[r2SCAN+SOC] Al8P5Sb3 in Amm2, orthorhombic, sulfur-for-phosphorus substitution (S_P) (site 1 of 4), 1 of 20 replaced (remark: doubtful: it includes the strain energy of another functional's geometry): substitution energy = 0.42 eV
[HSE06 hybrid DFT] Pt2NiCu9 in P-3m1, trigonal, gallium-for-platinum substitution (Ga_Pt), 1 of 6 replaced: substitution energy = -0.38 eV